Simulation summary

MS-PBEl gives a Pd$_{2}$AsTe(010) slab (P2$_{1}$/c) (film 16.1 angstroms in thickness) a work function Φ of 4.88 eV.
TM predicts that the neutral point defect V$_\text{Te}$ in a sheet of Sn$_{2}$S$_{3}$Te (36-atom host supercell) (remark: doubtful) has a work function Φ of 4.90 eV.
r2SCAN+SOC gives an Ag$_{4}$Zn$_{5}$(100) slab (I4/mmm) (film 8.2 angstroms in thickness) a work function Φ of 4.17 eV.
BEEF-vdW gives a Hf$_{6}$CoPd$_{2}$(010) slab (Amm2) (film 13.7 angstroms in thickness) a work function Φ of 4.34 eV.
GGA-PBEsol predicts that the (110) surface of Ru4GeSi3 (P4/mmm) (6.2 Å film) has a work function Φ of 4.94 eV.
r²SCAN predicts that a CaAgGe$_{2}$(010) slab (P2$_{1}$/m) (film 6.4 angstroms in thickness) (remark: doubtful) has a work function Φ of 3.61 eV.
HSE predicts that the (100) surface of La3Co (Pnma) (10.4 Å film) has a work function Φ of 2.91 eV.
BEEF-vdW predicts that a LiYCu$_{2}$P$_{2}$(10$\bar{1}$0) slab (P$\bar{3}$m1) (film 6.8 angstroms in thickness) has a work function Φ of 4.66 eV.
GGA-PBEsol gives an Au$_{3}$CuIn$_{2}$Sn$_{6}$(10$\bar{1}$0) slab (P$\bar{3}$m1) (film 3.8 angstroms in thickness) a work function Φ of 4.31 eV.
vdW-DF-cx gives a film, in (010) orientation, of Au$_{5}$Cu (~8 Å slab cut parallel to {11-20} of the hexagonal parent structure, with Pd occupying the outermost Au sites) a work function Φ of 4.91 eV.
HSE predicts that the (100) surface of Ru2CoNiAl4 (I4/mmm) (10.4 Å film) has a work function Φ of 4.80 eV.
LDA gives a TaNb$_{2}$Ru$_{5}$(100) slab (Pbam) (film 13.5 angstroms in thickness) a work function Φ of 4.08 eV.
HSE gives a film, in (0001) orientation, of Au$_{8}$AgZn$_{6}$ (thickness t ≈ 11 Å (ordered-cell indices)) (remark: doubtful: the k-mesh, or the interpolation on it, may be too coarse) a work function Φ of 4.59 eV.
GAM predicts that the (101) surface of Ta3WRu2 (P4/mmm) (9.0 Å film) has a work function Φ of 4.10 eV.
r²SCAN predicts that a Sc$_{2}$Ir$_{3}$Ga(10$\bar{1}$0) slab (P$\bar{3}$m1) (film 7.6 angstroms in thickness) has a work function Φ of 4.02 eV.
HSE gives a SrCu$_{2}$In$_{5}$(001) slab (C2/m) (film 12.1 angstroms in thickness) a work function Φ of 4.21 eV.
GGA-PBEsol gives a Sc$_{2}$FeIn(110) slab (P4/mmm) (film 6.7 angstroms in thickness) a work function Φ of 3.96 eV.
r²SCAN gives a LuNiAl$_{2}$(001) slab (Cmcm) (film 13.5 angstroms in thickness) a work function Φ of 4.05 eV.
GGA-PBEsol gives a (010) film of Mg5Rh6Bi (about 13 Å thick ({110} on the underlying cubic axes)) a work function Φ of 4.32 eV.
r²SCAN predicts that a gamma′-TaCo$_{3}$(311) slab (film 5.4 angstroms in thickness) has a work function Φ of 4.27 eV.
r2SCAN+rVV10 predicts that a Pd$_{3}$Sb$_{2}$(010) slab (Ibam) (film 5.4 angstroms in thickness) has a work function Φ of 4.40 eV.
GGA-PBEsol gives a TbNiAl$_{2}$(001) slab (Cmcm) (film 6.8 angstroms in thickness) a work function Φ of 3.90 eV.
GGA-PBEsol gives the (10-10) surface of ZrTiSn (P-62m) (6.4 Å film) a work function Φ of 3.90 eV.
HSE gives a film, in (0001) orientation, of NiCu$_{2}$Al$_{2}$ (≈10-Å-thick layer with the outermost Al substituted by In, indices in the ordered crystal's lattice basis) a work function Φ of 3.60 eV.